r2SCAN meta-GGA predicts that Ta2Nb3Ge (Cmmm, No. 65) has a density of 11.28 g/cm³, an average nearest-neighbor distance of 2.807 Å, a unit-cell edge length a of 4.480 Å, a unit-cell edge length b of 13.54 Å, a unit cell dimension c of 3.464 Å and a mean separation ⟨d⟩ between niobium and its 8 closest neighbors of 2.838 Å.
DFT (PBEsol) gives TaTiMn4Al2 (P4/mmm) a density of 8.122 g/cm³, an average nearest-neighbor distance of 2.551 Å, a mean separation ⟨d⟩ between titanium and its 8 closest neighbors of 2.547 Å and a mean separation ⟨d⟩ between tantalum and its 8 closest neighbors of 2.563 Å.
r2SCAN+rVV10 gives MnPtS4 (P2/m, No. 10) a density of 5.561 g/cm³, an average nearest-neighbor distance of 2.359 Å, a unit-cell edge length a of 5.477 Å, a unit-cell edge length b of 3.462 Å, a unit cell dimension c of 5.956 Å and a β (conventional cell) of 90.28 degrees.
r2SCAN meta-GGA gives MgYPd4SnPb (C2/m, No. 12) a density of 9.664 g/cm³, an average nearest-neighbor distance of 2.777 Å, a unit-cell edge length a of 15.73 Å, a unit-cell edge length b of 4.684 Å, a unit cell dimension c of 8.178 Å and a β (conventional cell) of 99.55 degrees.
r2SCAN meta-GGA gives V4NiPd2 (Cmmm, No. 65) a density of 8.344 g/cm³, an average nearest-neighbor distance of 2.367 Å, a unit-cell edge length a of 4.981 Å, a unit-cell edge length b of 8.309 Å, a unit cell dimension c of 4.571 Å and a mean separation ⟨d⟩ between nickel and its 12 closest neighbors of 2.614 Å.
r2SCAN meta-GGA gives Ni10AlIn5 (Immm) a density of 9.107 g/cm³, an average nearest-neighbor distance of 2.514 Å, a unit-cell edge length a of 6.772 Å, a unit-cell edge length b of 7.960 Å, a unit cell dimension c of 8.037 Å and a mean separation ⟨d⟩ between aluminum and its 12 closest neighbors of 2.643 Å.
HSE06 hybrid DFT predicts that Ca2Ag3AuGe2S4Se4 (P2, No. 3) has a density of 4.924 g/cm³, an average nearest-neighbor distance of 2.396 Å, a unit-cell edge length a of 6.758 Å, a unit-cell edge length b of 7.224 Å, a unit cell dimension c of 8.238 Å and a β (conventional cell) of 93.54 degrees.
r2SCAN meta-GGA gives K2NbBr2I4 (C2/m, No. 12) a density of 4.097 g/cm³, an average nearest-neighbor distance of 2.875 Å, a unit-cell edge length a of 10.40 Å, a unit-cell edge length b of 11.75 Å, a unit cell dimension c of 7.564 Å and a β (conventional cell) of 132.7 degrees.
r2SCAN meta-GGA gives Ca3Hf2SnN6 (C2/m, No. 12) a density of 7.201 g/cm³, an average nearest-neighbor distance of 2.288 Å, a unit-cell edge length a of 5.692 Å, a unit-cell edge length b of 9.856 Å, a unit cell dimension c of 5.903 Å and a β (conventional cell) of 108.8 degrees.
r2SCAN meta-GGA predicts that IrCuS3 (C2/m, No. 12) has a density of 6.813 g/cm³, an average nearest-neighbor distance of 2.264 Å, a unit-cell edge length a of 6.073 Å, a unit-cell edge length b of 10.65 Å, a unit cell dimension c of 5.957 Å and a β (conventional cell) of 117.1 degrees.
DFT (PBEsol) gives MoRuIr6Co4 (P-1, No. 2) a density of 16.97 g/cm³, an average nearest-neighbor distance of 2.585 Å, a unit-cell edge length a of 4.524 Å, a unit-cell edge length b of 5.328 Å, a unit cell dimension c of 6.972 Å and a mean separation ⟨d⟩ between ruthenium and its 12 closest neighbors of 2.607 Å.
r2SCAN meta-GGA predicts that SrAgAlGa5 (P4mm, No. 99) has a density of 5.796 g/cm³, an average nearest-neighbor distance of 2.708 Å, a unit-cell edge length a of 4.556 Å, a unit cell dimension c of 7.881 Å, a mean separation ⟨d⟩ between aluminum and its 5 closest neighbors of 2.607 Å and a mean separation ⟨d⟩ between gallium and its 5 closest neighbors of 2.649 Å.
DFT (PBEsol) gives ordered GeSe0.25Te0.125S0.625 (Cm, No. 8) a density of 4.982 g/cm³, an average nearest-neighbor distance of 2.530 Å, a unit-cell edge length a of 7.974 Å, a unit-cell edge length b of 7.724 Å, a unit cell dimension c of 11.69 Å and a β (conventional cell) of 108.1 degrees.
DFT (PBEsol) predicts that LaCeCuO4 (Cmcm, No. 63) has a density of 7.198 g/cm³, an average nearest-neighbor distance of 2.172 Å, a unit-cell edge length a of 5.608 Å, a unit-cell edge length b of 11.98 Å, a unit cell dimension c of 5.586 Å and a mean separation ⟨d⟩ between lanthanum and its 4 closest neighbors of 2.413 Å.
HSE06 hybrid DFT predicts that ordered Ba0.5Sr0.5TiO3 (R3m, No. 160) has a density of 5.584 g/cm³, an average nearest-neighbor distance of 2.038 Å, a unit-cell edge length a of 5.587 Å, a unit cell dimension c of 13.75 Å, a mean separation ⟨d⟩ between barium and its 12 closest neighbors of 2.799 Å and a mean separation ⟨d⟩ between strontium and its 12 closest neighbors of 2.801 Å.
r2SCAN meta-GGA predicts that ordered MgGeSeS0.5Te1.5 (Cm, No. 8) has a density of 4.848 g/cm³, an average nearest-neighbor distance of 2.610 Å, a unit-cell edge length a of 17.83 Å, a unit-cell edge length b of 4.139 Å, a unit cell dimension c of 7.154 Å and a β (conventional cell) of 95.97 degrees.
r2SCAN meta-GGA predicts that Mg2NiS2O2 (Cmmm, No. 65) has a density of 3.662 g/cm³, an average nearest-neighbor distance of 2.030 Å, a unit-cell edge length a of 7.139 Å, a unit-cell edge length b of 8.029 Å, a unit cell dimension c of 3.219 Å and a mean separation ⟨d⟩ between oxygen and its 4 closest neighbors of 1.989 Å.
r2SCAN meta-GGA gives In3Ti2SnO6 (C2/m, No. 12) a density of 6.209 g/cm³, an average nearest-neighbor distance of 2.045 Å, a unit-cell edge length a of 5.656 Å, a unit-cell edge length b of 9.740 Å, a unit cell dimension c of 6.629 Å and a β (conventional cell) of 106.4 degrees.
HSE06 hybrid DFT gives ordered Cs0.5K0.5CdSb0.5As0.5 (P1, No. 1) a density of 4.953 g/cm³, an average nearest-neighbor distance of 3.092 Å, a unit-cell edge length a of 9.507 Å, a unit-cell edge length b of 9.508 Å, a unit cell dimension c of 10.00 Å and a mean separation ⟨d⟩ between potassium and its 8 closest neighbors of 3.570 Å.
r2SCAN meta-GGA gives Au6In5Bi (R32) a density of 11.87 g/cm³, an average nearest-neighbor distance of 2.804 Å, a unit-cell edge length a of 7.545 Å, a unit cell dimension c of 16.73 Å, a mean separation ⟨d⟩ between bismuth and its 6 closest neighbors of 2.977 Å and a mean separation ⟨d⟩ between indium and its 6 closest neighbors of 2.857 Å.
r2SCAN meta-GGA gives ZrTaAlC (Imm2, No. 44) a density of 8.270 g/cm³, an average nearest-neighbor distance of 2.378 Å, a unit-cell edge length a of 3.189 Å, a unit-cell edge length b of 28.32 Å, a unit cell dimension c of 5.535 Å and a mean separation ⟨d⟩ between tantalum and its 3 closest neighbors of 2.193 Å.
r2SCAN meta-GGA predicts that Zr3Co4Ge4 (Immm, No. 71) has a density of 8.173 g/cm³, an average nearest-neighbor distance of 2.483 Å, a unit-cell edge length a of 3.829 Å, a unit-cell edge length b of 6.586 Å, a unit cell dimension c of 12.89 Å and a mean separation ⟨d⟩ between zirconium and its 6 closest neighbors of 2.786 Å.
DFT (PBEsol) predicts that Cd2Mg3ZnS6 (Pm, No. 6) has a density of 3.386 g/cm³, an average nearest-neighbor distance of 2.419 Å, a unit-cell edge length a of 6.961 Å, a unit-cell edge length b of 4.010 Å, a unit cell dimension c of 10.03 Å and a β (conventional cell) of 103.4 degrees.
r2SCAN meta-GGA predicts that ordered Zr0.5Ti0.5O2 (Pmc21, No. 26) has a density of 4.330 g/cm³, an average nearest-neighbor distance of 1.983 Å, a unit-cell edge length a of 3.133 Å, a unit-cell edge length b of 5.032 Å, a unit cell dimension c of 9.883 Å and a mean separation ⟨d⟩ between titanium and its 6 closest neighbors of 1.989 Å. Experiment gives Zr0.5Ti0.5O2 (orthorhombic, Pbcn) a density of 5.15 g/cm³ (theoretical density from unit cell).